First-principles data

Calculations on CuRh3Ca2As4 (P-4m2) with r²SCAN yield an unscreened free-carrier plasma energy ħω_p of 4.32 eV, a smallest principal Drude plasma energy ħω_p of 2.94 eV, a position of the lowest plasmon resonance of 17.32 eV, a −Re(ε)/Im(ε) at a wavelength of 633 nm of 0.62, an α_s (opaque sample) of 41 % and a VLT (10 nm film) of 46 %. Calculations on CsICl4 (C2/c) with r2SCAN+rVV10 yield an I–Cl nearest-neighbor distance of 2.52 Å and a Cs–Cl nearest-neighbor distance of 3.49 Å.